Relaxed structures from a DFT study of TiF4 adsorbed on Al-terminated γ-TiAl(110) precovered with 19.0 Ti per nm²

They can include metastable forms and reference structures, such as a clean host or a free molecule. Learned potentials proposed many of the starting structures, and made any amorphous part.

A slab (Al48F4Ti63), relaxed in rev-vdW-DF2 with the first 48 atoms held:
115
Lattice="12.1905 0 0 -4.0635 11.2331 0 0 0 27.5" pbc="T T F"
Al 0 1.404 6
Al 4.064 1.404 6
Al 8.127 1.404 6
Al 0 4.212 6
Al 4.064 4.212 6
Al 8.127 4.212 6
Al 0 7.021 6
Al 4.064 7.021 6
Al 8.127 7.021 6
Al 0 9.829 6
Al 4.064 9.829 6
Al 8.127 9.829 6
Ti 2.032 0 7.404
Ti 6.095 0 7.404
Ti 10.159 0 7.404
Ti 2.032 2.808 7.404
Ti 6.095 2.808 7.404
Ti 10.159 2.808 7.404
Ti -2.032 5.617 7.404
Ti 2.032 5.617 7.404
Ti 6.095 5.617 7.404
Ti -2.032 8.425 7.404
Ti 2.032 8.425 7.404
Ti 6.095 8.425 7.404
Al 0 1.404 8.808
Al 4.064 1.404 8.808
Al 8.127 1.404 8.808
Al 0 4.212 8.808
Al 4.064 4.212 8.808
Al 8.127 4.212 8.808
Al 0 7.021 8.808
Al 4.064 7.021 8.808
Al 8.127 7.021 8.808
Al 0 9.829 8.808
Al 4.064 9.829 8.808
Al 8.127 9.829 8.808
Ti 2.032 0 10.212
Ti 6.095 0 10.212
Ti 10.159 0 10.212
Ti 2.032 2.808 10.212
Ti 6.095 2.808 10.212
Ti 10.159 2.808 10.212
Ti -2.032 5.617 10.212
Ti 2.032 5.617 10.212
Ti 6.095 5.617 10.212
Ti -2.032 8.425 10.212
Ti 2.032 8.425 10.212
Ti 6.095 8.425 10.212
Al 0.002 1.398 11.606
Al 4.071 1.411 11.612
Al 8.123 1.407 11.621
Al 0 4.213 11.598
Al 4.063 4.22 11.621
Al 8.127 4.205 11.621
Al -0.002 7.027 11.606
Al 4.068 7.018 11.621
Al 8.119 7.013 11.613
Al 0.004 9.827 11.615
Al 4.064 9.829 11.621
Al 8.124 9.831 11.614
Ti 6.09 0.005 12.987
Ti 10.157 -0.001 12.997
Ti 2.035 2.82 12.96
Ti 6.095 2.832 13.013
Ti 10.171 2.797 12.985
Ti 2.019 5.628 12.985
Ti 6.095 5.593 13.013
Ti 10.155 5.605 12.96
Ti -2.048 8.427 12.976
Ti 2.034 8.426 12.998
Ti 6.101 8.42 12.987
Ti -2.016 11.231 12.976
Al 0.041 1.357 14.417
Al 4.062 1.425 14.438
Al 0 4.212 14.396
Al 8.128 6.999 14.438
Al -0.041 7.068 14.418
Al 8.12 1.408 14.456
Al 3.997 4.248 14.54
Al 8.192 4.177 14.539
Al 4.07 7.017 14.457
Al -0.003 9.822 14.458
Al 4.063 9.829 14.483
Al 8.13 9.836 14.458
Ti 1.983 2.834 15.722
Ti -1.983 5.591 15.722
Ti 6.055 0 15.803
Ti 10.289 2.732 15.8
Ti 6.085 2.844 15.761
Ti 6.104 5.58 15.763
Ti 1.901 5.693 15.8
Ti -2.105 8.441 15.786
Ti 2.054 8.438 15.78
Ti 6.135 8.424 15.804
Ti -1.958 11.217 15.786
Ti 6.073 11.22 15.779
Ti 4.172 1.602 17.25
Ti 0.476 1.4 17.315
Ti 7.838 1.571 17.328
Ti 0 4.212 17.263
Ti 8.018 6.822 17.251
Ti 4.35 6.855 17.328
Ti -0.477 7.024 17.314
Ti 0.025 9.753 17.264
Ti 4.066 9.83 17.285
Ti 8.102 9.905 17.264
Ti 8.835 4.152 17.52
Ti 3.352 4.272 17.521
Ti 10.295 1.149 18.076
Ti 1.89 7.273 18.076
Ti 6.095 4.209 18.23
F 4.433 2.959 18.815
F 7.757 5.462 18.816
F 7.564 2.917 18.893
F 4.625 5.505 18.892

A slab (Al48F4Ti63), relaxed in rev-vdW-DF2 with the first 48 atoms held:
115
Lattice="12.1905 0 0 -4.0635 11.2331 0 0 0 27.5" pbc="T T F"
Al 0 1.404 6
Al 4.064 1.404 6
Al 8.127 1.404 6
Al 0 4.212 6
Al 4.064 4.212 6
Al 8.127 4.212 6
Al 0 7.021 6
Al 4.064 7.021 6
Al 8.127 7.021 6
Al 0 9.829 6
Al 4.064 9.829 6
Al 8.127 9.829 6
Ti 2.032 0 7.404
Ti 6.095 0 7.404
Ti 10.159 0 7.404
Ti 2.032 2.808 7.404
Ti 6.095 2.808 7.404
Ti 10.159 2.808 7.404
Ti -2.032 5.617 7.404
Ti 2.032 5.617 7.404
Ti 6.095 5.617 7.404
Ti -2.032 8.425 7.404
Ti 2.032 8.425 7.404
Ti 6.095 8.425 7.404
Al 0 1.404 8.808
Al 4.064 1.404 8.808
Al 8.127 1.404 8.808
Al 0 4.212 8.808
Al 4.064 4.212 8.808
Al 8.127 4.212 8.808
Al 0 7.021 8.808
Al 4.064 7.021 8.808
Al 8.127 7.021 8.808
Al 0 9.829 8.808
Al 4.064 9.829 8.808
Al 8.127 9.829 8.808
Ti 2.032 0 10.212
Ti 6.095 0 10.212
Ti 10.159 0 10.212
Ti 2.032 2.808 10.212
Ti 6.095 2.808 10.212
Ti 10.159 2.808 10.212
Ti -2.032 5.617 10.212
Ti 2.032 5.617 10.212
Ti 6.095 5.617 10.212
Ti -2.032 8.425 10.212
Ti 2.032 8.425 10.212
Ti 6.095 8.425 10.212
Al 0.004 1.402 11.621
Al 4.056 1.397 11.612
Al 8.125 1.41 11.606
Al 0 4.212 11.621
Al 4.06 4.214 11.614
Al 8.131 4.211 11.614
Al -0.004 7.023 11.621
Al 4.066 7.015 11.606
Al 8.135 7.028 11.612
Al 0 9.822 11.621
Al 4.064 9.829 11.598
Al 8.127 9.836 11.621
Ti 10.147 0.011 12.985
Ti 2.037 2.803 12.986
Ti 6.08 2.811 12.976
Ti 10.161 2.809 12.997
Ti 2.029 5.616 12.997
Ti 6.111 5.614 12.976
Ti 10.154 5.621 12.986
Ti -2.032 8.449 13.013
Ti 2.044 8.413 12.985
Ti 6.1 8.437 12.96
Ti -2.032 11.209 13.013
Ti 2.027 11.221 12.96
Al 4.064 1.382 14.438
Al 8.085 1.452 14.417
Al 4.105 6.973 14.417
Al 8.126 7.043 14.438
Al 4.063 9.829 14.395
Al 0.007 1.4 14.457
Al 0 4.212 14.482
Al 4.066 4.22 14.457
Al 8.124 4.205 14.457
Al -0.007 7.025 14.457
Al 0.066 9.793 14.54
Al 8.061 9.864 14.54
Ti 6.046 8.45 15.722
Ti 2.081 11.207 15.722
Ti 10.028 0.076 15.8
Ti 2.072 2.808 15.802
Ti 6.021 2.825 15.786
Ti 10.181 2.82 15.778
Ti 2.009 5.604 15.779
Ti 6.17 5.6 15.786
Ti 10.119 5.617 15.802
Ti 2.162 8.348 15.8
Ti -2.041 8.461 15.763
Ti -2.022 11.197 15.762
Ti 0.289 1.238 17.329
Ti 3.953 1.205 17.25
Ti 7.65 1.409 17.313
Ti 8.155 4.135 17.263
Ti 0 4.212 17.283
Ti 4.036 4.29 17.263
Ti 4.54 7.016 17.313
Ti -0.289 7.187 17.329
Ti 8.238 7.22 17.25
Ti 4.063 9.829 17.263
Ti 0.71 9.77 17.521
Ti 7.416 9.888 17.522
Ti 10.022 1.659 18.075
Ti 2.169 6.768 18.075
Ti -2.032 9.829 18.23
F 8.497 8.579 18.815
F -0.369 11.079 18.815
F -0.565 8.534 18.892
F -3.499 11.124 18.892

A slab (Al48F4Ti63), relaxed in rev-vdW-DF2 with the first 48 atoms held:
115
Lattice="12.1905 0 0 -4.0635 11.2331 0 0 0 27.5" pbc="T T F"
Al 0 1.404 6
Al 4.064 1.404 6
Al 8.127 1.404 6
Al 0 4.212 6
Al 4.064 4.212 6
Al 8.127 4.212 6
Al 0 7.021 6
Al 4.064 7.021 6
Al 8.127 7.021 6
Al 0 9.829 6
Al 4.064 9.829 6
Al 8.127 9.829 6
Ti 2.032 0 7.404
Ti 6.095 0 7.404
Ti 10.159 0 7.404
Ti 2.032 2.808 7.404
Ti 6.095 2.808 7.404
Ti 10.159 2.808 7.404
Ti -2.032 5.617 7.404
Ti 2.032 5.617 7.404
Ti 6.095 5.617 7.404
Ti -2.032 8.425 7.404
Ti 2.032 8.425 7.404
Ti 6.095 8.425 7.404
Al 0 1.404 8.808
Al 4.064 1.404 8.808
Al 8.127 1.404 8.808
Al 0 4.212 8.808
Al 4.064 4.212 8.808
Al 8.127 4.212 8.808
Al 0 7.021 8.808
Al 4.064 7.021 8.808
Al 8.127 7.021 8.808
Al 0 9.829 8.808
Al 4.064 9.829 8.808
Al 8.127 9.829 8.808
Ti 2.032 0 10.212
Ti 6.095 0 10.212
Ti 10.159 0 10.212
Ti 2.032 2.808 10.212
Ti 6.095 2.808 10.212
Ti 10.159 2.808 10.212
Ti -2.032 5.617 10.212
Ti 2.032 5.617 10.212
Ti 6.095 5.617 10.212
Ti -2.032 8.425 10.212
Ti 2.032 8.425 10.212
Ti 6.095 8.425 10.212
Al -0.004 1.399 11.604
Al 4.075 1.411 11.608
Al 8.122 1.4 11.618
Al -0.007 4.206 11.597
Al 4.078 4.226 11.621
Al 8.123 4.213 11.618
Al -0.002 7.028 11.594
Al 4.073 7.018 11.631
Al 8.114 7.022 11.618
Al 0.004 9.832 11.604
Al 4.068 9.822 11.624
Al 8.116 9.829 11.617
Ti 2.038 0.007 12.964
Ti 6.102 0.004 12.985
Ti 2.043 2.817 12.953
Ti 6.111 2.827 13.005
Ti 10.149 2.782 12.984
Ti 2.016 5.621 12.966
Ti 6.114 5.618 13.044
Ti 10.156 5.609 12.952
Ti -2.042 8.442 12.959
Ti 2.038 8.431 12.984
Ti 6.089 8.415 13.031
Ti 6.084 11.223 13.001
Al 0.035 1.375 14.408
Al 4.072 1.457 14.431
Al -0.023 4.182 14.385
Al -0.038 7.059 14.368
Al -0.016 9.861 14.401
Al 8.101 1.4 14.5
Al 8.179 4.196 14.495
Al 4.056 4.259 14.483
Al 8.165 7.021 14.452
Al 4.046 9.805 14.531
Al 8.145 9.823 14.474
Al 4.044 7.003 14.553
Ti 2.006 2.86 15.712
Ti -1.947 5.603 15.735
Ti 1.858 5.665 15.728
Ti 2.113 0.025 15.77
Ti 5.989 0.031 15.778
Ti 10.253 2.704 15.814
Ti -1.99 8.47 15.764
Ti 1.895 8.479 15.763
Ti 6.114 11.186 15.766
Ti 6.116 2.909 15.861
Ti 6.17 8.375 15.898
Ti 6.21 5.606 15.975
Ti -0.07 4.149 17.229
Ti -0.085 7.048 17.198
Ti 0.432 1.39 17.293
Ti 4.055 1.611 17.256
Ti 8.519 4.17 17.348
Ti 3.762 4.407 17.26
Ti 8.437 7.064 17.276
Ti 3.437 7.17 17.34
Ti -0.044 9.879 17.25
Ti 4.29 9.864 17.337
Ti 7.987 9.897 17.314
Ti 7.697 1.405 17.42
Ti 10.237 1.097 18.107
Ti 5.821 6.84 18.261
Ti 6.155 3.692 18.643
F 4.206 3.043 18.858
F 6.747 1.855 19.128
F 8.047 4.142 19.236
F 5.73 5.405 19.623

A slab (Al48F4Ti63), relaxed in rev-vdW-DF2 with the first 48 atoms held:
115
Lattice="12.1905 0 0 -4.0635 11.2331 0 0 0 27.5" pbc="T T F"
Al 0 1.404 6
Al 4.064 1.404 6
Al 8.127 1.404 6
Al 0 4.212 6
Al 4.064 4.212 6
Al 8.127 4.212 6
Al 0 7.021 6
Al 4.064 7.021 6
Al 8.127 7.021 6
Al 0 9.829 6
Al 4.064 9.829 6
Al 8.127 9.829 6
Ti 2.032 0 7.404
Ti 6.095 0 7.404
Ti 10.159 0 7.404
Ti 2.032 2.808 7.404
Ti 6.095 2.808 7.404
Ti 10.159 2.808 7.404
Ti -2.032 5.617 7.404
Ti 2.032 5.617 7.404
Ti 6.095 5.617 7.404
Ti -2.032 8.425 7.404
Ti 2.032 8.425 7.404
Ti 6.095 8.425 7.404
Al 0 1.404 8.808
Al 4.064 1.404 8.808
Al 8.127 1.404 8.808
Al 0 4.212 8.808
Al 4.064 4.212 8.808
Al 8.127 4.212 8.808
Al 0 7.021 8.808
Al 4.064 7.021 8.808
Al 8.127 7.021 8.808
Al 0 9.829 8.808
Al 4.064 9.829 8.808
Al 8.127 9.829 8.808
Ti 2.032 0 10.212
Ti 6.095 0 10.212
Ti 10.159 0 10.212
Ti 2.032 2.808 10.212
Ti 6.095 2.808 10.212
Ti 10.159 2.808 10.212
Ti -2.032 5.617 10.212
Ti 2.032 5.617 10.212
Ti 6.095 5.617 10.212
Ti -2.032 8.425 10.212
Ti 2.032 8.425 10.212
Ti 6.095 8.425 10.212
Al 0.003 1.406 11.621
Al 4.06 1.417 11.61
Al 8.121 1.394 11.606
Al -0.003 4.203 11.623
Al 4.066 4.222 11.623
Al 8.127 4.212 11.598
Al 0.003 7.008 11.61
Al 4.06 7.019 11.621
Al 8.133 7.03 11.606
Al 0 9.829 11.608
Al 4.057 9.823 11.62
Al 8.133 9.835 11.62
Ti 2.048 0.014 12.983
Ti 2.035 2.835 13.017
Ti 6.095 2.822 12.961
Ti 10.14 2.791 12.985
Ti 2.029 5.589 13.017
Ti 6.114 5.633 12.985
Ti 10.159 5.602 12.961
Ti -2.01 8.435 12.975
Ti 2.016 8.41 12.983
Ti 6.101 8.43 12.995
Ti 2.01 11.222 12.975
Ti 6.09 11.227 12.995
Al 4.076 1.434 14.433
Al 8.077 1.352 14.414
Al 8.127 4.212 14.398
Al -0.012 6.99 14.433
Al 8.177 7.072 14.414
Al 0 9.828 14.44
Al 0.005 1.408 14.459
Al -0.074 4.174 14.543
Al 4.138 4.25 14.544
Al 4.058 7.016 14.459
Al 4.017 9.814 14.482
Al 8.174 9.843 14.482
Ti 6.156 2.834 15.727
Ti 10.099 5.59 15.728
Ti 6.091 8.454 15.746
Ti 6.101 11.203 15.747
Ti 2.1 0.029 15.798
Ti 10.017 2.723 15.809
Ti 2.039 2.844 15.759
Ti 2.025 5.58 15.759
Ti 6.237 5.701 15.809
Ti -1.94 8.443 15.791
Ti 1.963 8.395 15.799
Ti 1.94 11.214 15.791
Ti 3.97 1.596 17.243
Ti 0.095 6.827 17.243
Ti 7.668 1.357 17.314
Ti 0.289 1.566 17.332
Ti 8.127 4.212 17.268
Ti 3.775 6.858 17.333
Ti 8.586 7.067 17.314
Ti 0 9.828 17.267
Ti 4.237 9.796 17.3
Ti 7.954 9.861 17.3
Ti -0.7 4.141 17.518
Ti 4.763 4.282 17.518
Ti 10.024 1.09 18.072
Ti 6.229 7.336 18.072
Ti 2.032 4.211 18.229
F 3.697 2.961 18.807
F 0.369 5.461 18.806
F 0.566 2.916 18.895
F 3.499 5.506 18.895
